First-principles data

[r2SCAN+rVV10] Na2Al2O(BO3)2 in P312: heat of formation = -2.80 eV atom⁻¹
[HSE06 hybrid DFT] KAs2BrCl6 in Cmc21, No. 36: calculated E_gap = 3.81 eV
[r2SCAN meta-GGA] ε-niobium nitride: volumetric mass density = 8.17 g/cm³, E_compound − E_competing phases = 246 meV per atom, cohesive energy = 6.70 eV atom⁻¹, density of states at the Fermi level = 0.65 per eV per atom; vs measured: NbN (hexagonal): density = 8.4 g/cm³; NbN (phase not stated): cohesive energy = 7.51 eV per atom
[HSE06 hybrid DFT] LuYF6 in P-1, No. 2: calculated E_gap = 10.48 eV
[r2SCAN+U] TlFeF3 in Cmmm, No. 65: magnetic moment = 0.00 μB per atom
[r2SCAN meta-GGA] Mn2Ge in P4/nmm, No. 129: volumetric mass density = 6.86 g/cm³, E_compound − E_competing phases = -4 meV per atom, cohesive energy = 3.63 eV atom⁻¹, density of states at the Fermi level = 0.43 per eV per atom
[r2SCAN+U] Rb2FeF7 in I4/mmm: heat of formation = -2.35 eV atom⁻¹
[GGA-PBE] Dy2O2IBr in Pmma, No. 51: heat of formation = -2.84 eV atom⁻¹